RPBE ΔSCF on r²SCAN+rVV10 geometries predicts that a surface Co atom (bonded to 9 Co, and to W of the adsorbate; level with the adsorbate-free surface's top heavy atom) beside the adsorbed product of the step WF5* → WF4* + F* (earlier: WF6 dissociates at its bond to F) on adsorbate-free Co (0001) facet (coverage 1.19 per nm²) (remark: its lab check passed, but had no case like this; its calibration, in a metal, may not carry over; the product may have lower forms; about the mean of a spin-split line) has an E_B(Co 2p3/2) (E_F = 0, calibrated to one experimental line) of 778.72 eV.